Computed values

Boltzmann equation in r2SCAN+U predicts that delafossite CuFeO2 (temperature: 150) has a r2SCAN+U BTE mode-averaged phonon linewidth normalized by frequency at 150 K of 0.66 % and a coherence fraction κC/κL at 150 K (r2SCAN+U, BTE) of 0.15 %.